Simulation summary

We ran r²SCAN with semicore states on a Ga atom (bonded to 4 O at 1.81 to 1.88 Å) (the highest in coupling of 3 such) in amorphous Ga-Zn mixed oxide with a molar Ga-to-Zn ratio of 5:1 (pristine, quenched model 5) (remark: such values missed their lab check; a learned potential made the glass) and found that its ⁷¹Ga C_Q is 24.9 MHz.

We ran HSE06 on r²SCAN geometries on a Ga atom (bonded to 4 O; 2.42 Å from the defect) at an O vacancy holding two H (charge +2; as one H on metal and a hydroxyl; the missing O was bonded to 2 Ga and 2 Zn; nearest metals Ga at 1.9 Å, Zn at 1.9 Å, Ga at 2.4 Å, Zn at 2.5 Å and Zn at 3.3 Å) in amorphous Ga-Zn mixed oxide with a molar Ga-to-Zn ratio of 2:1 (remark: such values missed their lab check; a learned potential made the glass) and found that its ⁷¹Ga C_Q is 23.2 MHz.

We ran r²SCAN with semicore states on a Ga atom (bonded to 5 O at 1.88 to 2.00 Å) in a-InGaZnO (In:Ga:Zn = 1:4:1) (pristine, quenched model 8) (remark: such values missed their lab check; a learned potential made the glass) and found that its ⁷¹Ga C_Q is 11.8 MHz.

When a Ga atom (bonded to 4 O and 1 H; to 4 O without the defect; 2.01 Å from the defect) at an O vacancy holding one H (charge -1; as H on metal; the missing O was bonded to 3 Ga; nearest metals Ga at 1.5 Å, Ga at 1.7 Å, Ga at 2.0 Å, Ga at 3.1 Å and Ga at 3.3 Å) in amorphous Ga$_{2}$O$_{3}$ is calculated with LAK on r²SCAN geometries (remark: such values missed their lab check; a learned potential made the glass; metals trap two of the electrons), the ⁷¹Ga C_Q is 26.6 MHz.

We ran LAK on r²SCAN geometries on a Ga atom (bonded to 4 O at 1.83 to 1.88 Å) (the higher in coupling of 2 such) in amorphous In-Ga mixed oxide with a molar In-to-Ga ratio of 1:5 (pristine, quenched model 6) (remark: such values missed their lab check; a learned potential made the glass) and found that its ⁷¹Ga C_Q is 17.4 MHz.

When a Ga atom (bonded to 4 O; 3.49 Å from the defect) at interstitial H (charge -1; as a hydroxyl; nearest metals Ga at 2.5 Å, Ga at 2.6 Å, In at 2.6 Å, Ga at 2.8 Å and In at 2.8 Å) in amorphous In-Ga mixed oxide with a molar In-to-Ga ratio of 1:2 is calculated with HSE06 on r²SCAN geometries (remark: such values missed their lab check; a learned potential made the glass; metals trap two of the electrons, and in HSE06 such forms are almost never as stable as charge +1; includes a lasting rearrangement of the glass), the ⁷¹Ga C_Q is 25.0 MHz.

We ran r²SCAN with semicore states on a Ga atom (bonded to 6 O at 1.92 to 2.26 Å) in amorphous In-Ga-Zn oxide (In:Ga:Zn = 2:3:1) (defect-free, quenched sample 4) (remark: such values missed their lab check; a learned potential made the glass; the sign means little, as η is near 1) and found that its ⁷¹Ga C_Q is 12.3 MHz.